Q: What does HSE06 give for Li2Si3O7 (space group Pbcm) (-1.6% uniaxial strain along [100]) (remark: doubtful)?
A: The hole mass (harmonic mean over directions) is 4.628 m_e.

Task: estimate the mTASK result for YCuS2 (space group C2/m).
Answer: hole mass (harmonic mean over directions) 0.943 m_e

Q: What does r2SCAN give for elemental sulfur (space group P3_221)?
A: The hole mass (harmonic mean over directions) is 1.679 m_e.

Q: What does r2SCAN give for hexagonal tungstia (space group P6/mmm) (+2.25% shear strain between [1-100] and [0001]) (remark: doubtful)?
A: The hole mass (harmonic mean over directions) is 1.838 m_e.

Task: estimate the GLLB-SC result for Cd6TiO8 (space group Fm-3m) (at 4 GPa) (remark: doubtful: the differences between the cells may be largely numerical noise or rounding).
Answer: hole mass (harmonic mean over directions) 0.985 m_e

Q: What does r2SCAN give for K2PdSe2 (space group Cmc2_1) (remark: doubtful)?
A: The hole mass (harmonic mean over directions) is 1.608 m_e.

Task: estimate the rVV10 result for C16H11BrO (space group P2_1/c).
Answer: hole mass (harmonic mean over directions) 4.393 m_e

Q: What does GLLB-SC give for barium platinate (space group Cmcm)?
A: The hole mass (harmonic mean over directions) is 1.912 m_e.

Task: estimate the r2SCAN result for B6As5Sb (space group Pm) (-3% biaxial strain in the (100) plane, other dimensions held).
Answer: hole mass (harmonic mean over directions) 0.229 m_e, energy relative to the unstrained cell 31.33 meV/atom and mean in-plane stress, positive in tension -12.30 GPa

Q: What does r2SCAN give for PbSb2O6 (space group P-31m)?
A: The hole mass (harmonic mean over directions) is 0.678 m_e.

Q: What does HSE06 give for Nb2Ir2GaBi (space group I-42d) (remark: doubtful)?
A: The hole mass (harmonic mean over directions) is 0.527 m_e.

Task: estimate the r2SCAN result for AgGaTe2 (space group I-42d) (-0.5% uniaxial strain along [110]).
Answer: hole mass (harmonic mean over directions) 0.166 m_e, energy relative to the unstrained cell 0.131 meV/atom and uniaxial stress, positive in tension -0.252 GPa

Q: What does r2SCAN give for Ca2NbN3 (space group C2/c) (on the lattice of Sr2NbN3)?
A: The hole mass (harmonic mean over directions) is 1.811 m_e.

Q: What does SCAN+rVV10 give for face-centered cubic argon (-0.8% biaxial strain in the (111) plane) (remark: doubtful)?
A: The hole mass (harmonic mean over directions) is 2.240 m_e.

Task: estimate the r2SCAN result for Sr2Nb2O7 (space group Cmc21) (-1.5% biaxial strain in the (001) plane) (remark: doubtful).
Answer: hole mass (harmonic mean over directions) 2.271 m_e

Task: estimate the LDA result for C2H3P (space group Cmc2_1) (on the lattice of C2H3As).
Answer: hole mass (harmonic mean over directions) 2.154 m_e

Q: What does r²SCAN+D3(BJ) give for C4H12Si (space group Pnma) (at 8 GPa)?
A: The hole mass (harmonic mean over directions) is 1.291 m_e.

Task: estimate the HSE06 result for double perovskite NaBa2O6I (remark: doubtful).
Answer: hole mass (harmonic mean over directions) 1.923 m_e

Q: What does rVV10 give for ordered NbReS3.5Te0.5 (space group Pm) (+0.5% uniaxial strain along [010])?
A: The hole mass (harmonic mean over directions) is 1.052 m_e, the energy relative to the unstrained cell is 0.263 meV/atom and the uniaxial stress, positive in tension is 0.835 GPa.

Task: estimate the PBEsol result for Ba2SH2 (space group I4/mmm) (remark: doubtful).
Answer: hole mass (harmonic mean over directions) 1.410 m_e

Q: What does PBEsol give for high tridymite (silicon(IV) oxide) (+2.25% shear strain between [11-20] and [0001]) (remark: doubtful)?
A: The hole mass (harmonic mean over directions) is 1.457 m_e.

Q: What does optPBE-vdW give for C14H4I6N4 (space group P-1) (remark: doubtful)?
A: The hole mass (harmonic mean over directions) is 2.901 m_e.

Task: estimate the r2SCAN result for Ba2SrMoO6 (space group Fm-3m) (remark: doubtful).
Answer: hole mass (harmonic mean over directions) 1.978 m_e

Task: estimate the r2SCAN result for ordered CdTe0.75Se0.25 (space group P-43m) (+0.8% biaxial strain in the (001) plane).
Answer: hole mass (harmonic mean over directions) 0.216 m_e, energy relative to the unstrained cell 0.432 meV/atom and mean in-plane stress, positive in tension 0.315 GPa

Task: estimate the HLE17 result for sulfuryl dichloride (space group Fdd2) (at 2 GPa) (remark: doubtful).
Answer: hole mass (harmonic mean over directions) 6.426 m_e

Experimentally, MoSe2 (phase not stated) has a hole mass of 0.67 m_e (monolayer, spin-resolved, lighter of two spin-split valence bands).
Task: estimate the revTPSS result for molybdenum(IV) selenide (space group P-6m2) (at 0.5 GPa).
Answer: hole mass (harmonic mean over directions) 1.293 m_e and median energy of the optical transitions 3.820 eV

Task: estimate the BEEF-vdW result for ordered AuBTe0.25S0.25Se1.5 (space group P1).
Answer: hole mass (harmonic mean over directions) 0.378 m_e

Q: What does PBEsol give for ordered RhSbSe0.25S0.75 (space group R3)?
A: The hole mass (harmonic mean over directions) is 0.380 m_e.

Q: What does mBJ give for RbAsS3 (space group Immm) (on the lattice of CsAsS3)?
A: The hole mass (harmonic mean over directions) is 2.040 m_e.

Q: What does rev-vdW-DF2 give for SnPt2Se6 (space group C2/m) (-1% uniaxial strain along [010])?
A: The hole mass (harmonic mean over directions) is 0.362 m_e, the energy relative to the unstrained cell is 0.842 meV/atom and the uniaxial stress, positive in tension is -1.131 GPa.

Measurements on unstrained Ge (Fd-3m) find a hole mass of 0.28 m_e (298 K).
Task: estimate the r²SCAN+rVV10 result for ST12 germanium (+1% biaxial strain in the (001) plane, other dimensions held).
Answer: hole mass (harmonic mean over directions) 0.296 m_e, energy relative to the unstrained cell 2.449 meV/atom and mean in-plane stress, positive in tension 1.859 GPa

Q: What does PBEsol give for NaSr4Ta3O12 (space group Im-3m) (remark: doubtful)?
A: The hole mass (harmonic mean over directions) is 2.578 m_e.